DFT results

AgSbBr4, nanosheet
functional: HSE06 hybrid DFT
theoretical smallest direct gap: 2.424 eV